Task: estimate the r²SCAN result for a (11-20) slab of hexagonal YCuSb (yttrium copper antimonide) (P-6m2, no. 187) (remark: perhaps lowered by a distortion).
Answer: surface energy γ 1.16 J/m2

Q: What does r²SCAN give for a (100) slab of orthorhombic KNbTeO6 (Ima2, no. 46)?
A: The surface energy γ is 1.15 J/m2.

Task: estimate the r²SCAN result for a (015) slab of orthorhombic Th2MoN3 (thorium molybdenum nitride) (Immm, no. 71).
Answer: surface energy γ 1.72 J/m2

Task: estimate the r²SCAN result for the (100) surface of B5C2N5 (Pmma).
Answer: surface energy γ 0.05 J/m2

Task: estimate the r²SCAN result for a (010) slab of triclinic CuP15 (copper phosphide) (P-1, no. 2).
Answer: surface energy γ 0.12 J/m2

Task: estimate the r²SCAN result for the (14-50) surface of Zr6Ru6OsAl (R-3).
Answer: surface energy γ 2.40 J/m2

Q: What does r2SCAN+rVV10 give for a (100) slab of cubic Ca3CdS4 (calcium cadmium sulfide) (Pm-3m, no. 221)?
A: The surface energy γ is 0.56 J/m2.

Q: What does r²SCAN give for a (130) slab of orthorhombic ThMn2Pt3Sb3 (thorium manganese platinum antimonide) (Imm2, no. 44) (remark: perhaps lowered by a distortion)?
A: The surface energy γ is 0.90 J/m2.

Task: estimate the r²SCAN result for a (130) slab of orthorhombic Ir2Cu3Ge2 (iridium copper germanide) (Ibam, no. 72) (remark: perhaps lowered by a distortion).
Answer: surface energy γ 1.15 J/m2

Task: estimate the r²SCAN result for a (112) slab of orthorhombic RhPdP (rhodium palladium phosphide) (Pnma, no. 62).
Answer: surface energy γ 1.49 J/m2

Task: estimate the rev-vdW-DF2 result for a (102) slab of tetragonal InBi (indium bismuthide) (P4/nmm, no. 129).
Answer: surface energy γ 0.42 J/m2

Q: What does r2SCAN+rVV10 give for a (0001) slab of rhombohedral As2Te2Se (R-3m, no. 166)?
A: The surface energy γ is 0.18 J/m2.